Simulation summary

uncoated hexagonal La₂O₃ (0001), ordered monolayer of the sulfonic acid C18H38O3S (R-SO3H → RSO3* + H*, R = octadecyl, H* on a surface anion), molecular coverage 2.99 nm⁻², 2 per periodic cell by rev-vdW-DF2 (remark: this kind of calculation missed its lab check; such changes were mostly too negative; includes a rearrangement of the surface) => change in work function on coating (the step in the vacuum level, with no band bending) -0.88 eV
bare Al(111), ordered monolayer of the amine C6H7N (R-NH2 → RNH2*, R = phenyl), 3.63 molecules per nm², 1 per cell by BEEF-vdW on rev-vdW-DF2 geometries (remark: this kind of calculation missed its lab check; such changes were mostly too negative; a thicker slab binds a little more weakly) => change in work function on coating -1.78 eV